Simulation summary

Task: estimate the r2SCAN molecular dynamics result for the recoil ejection of Cu from the surface of O/Cu(111) at a coverage of 1.5 atoms/nm² (θ = 0° kick along the outward normal to Cu, 6.243 eV, anchored by 9 Cu-Cu and 1 Cu-O bonds, 1.09 Å below the highest atom, 0.66 nm² cell, 0 K, single trajectory).
Answer: restoring force on Cu at 13.57 fs 1.66 eV/Å, restoring force on Cu at 24.73 fs 1.09 eV/Å, restoring force on Cu at 38.92 fs 1.62 eV/Å, restoring force on Cu at 54.69 fs 1.89 eV/Å, restoring force on Cu at 69.46 fs 1.70 eV/Å and restoring force on Cu at 90.45 fs 1.62 eV/Å